DFT results

Compound	Space group	System	Functional	Remark	Result
InGaAlAs3	P3m1	-	SCAN	-	me* 0.04 m_e
Cd3Zn3SSe5	P3m1	neutral Se vacancy (site 2 of 5), 36-atom cell	HSE06	-	calculated highest occupied to lowest unoccupied eigenvalue gap 1.622 eV
SrMg6Zn4	#187	point defect Al_Mg (12-fold site), substituted fraction x = 1/18	PBEsol	-	electronic DOS in a window of about ±0.4 eV centered on the Fermi energy 0.363 states/eV per atom
Fe3PtAl4	#123	point defect Pt_Fe^0 (site 2 of 3), 32-atom simulation cell	r²SCAN	doubtful	electronic DOS in a window of about ±0.4 eV centered on the Fermi energy 0.421 states/eV per atom; near-EF spin polarization -31.57 %; M_tot per cell 8.506 μB; largest atomic spin magnetic moment 2.634 μB
Hg2Zn5S6Se	#8	-	PBEsol+D3(BJ)	doubtful: it includes the strain energy of another functional's geometry	enthalpy of formation -0.6 eV/atom
MgCd3Te3Se	R3m	-	SCAN	-	volume 33 A^3/atom
GaAlBP3	#156	point defect V_P^0 (site 1 of 6), 48-atom simulation cell	r²SCAN	-	displacement d_max of the most displaced host atom 0.223 angstrom
CaLaFe2O6	#155	point defect La_Ca^0, 40-atom simulation cell	r2SCAN+rVV10	-	electronic DOS in a window of about ±0.4 eV centered on the Fermi energy 0.248 states/eV per atom; near-EF spin polarization -14.03 %; M_tot per cell 34.92 μB; largest atomic spin magnetic moment 3.640 μB